When a random distribution of Zr on the Si sublattice of ZrSi2 (Cmcm, #63) (2.9 defects per 100 lattice sites, i.e. 4% of the Si sublattice) is calculated with GGA-PBEsol (remark: many defects may have changed form on relaxing), the minimum Zr–Zr nearest-neighbor distance is 2.72 Å, the smallest separation between any zirconium atom and its nearest silicon neighbour is 2.53 Å and the minimum Si–Si nearest-neighbor distance is 2.34 Å.